{"compound": "BaH2", "space_group": "Pnma, no. 62", "method": "MACE-MPA-0 (machine-learned potential)", "heat of formation [eV/atom]": -0.6, "measured": "formation enthalpy -177 kJ/mol (298 K)"}